Calculated properties

formula & space group & case & method & hole effective mass (harmonic mean over directions) [m_0] \\
\hline
InYTeSe & Ima2 & - & r²SCAN & 0.233 \\
Ga2AlAs3 & P3m1 & +2.4% biaxial strain in the (0001) plane, other dimensions held & PW91 & 0.161 \\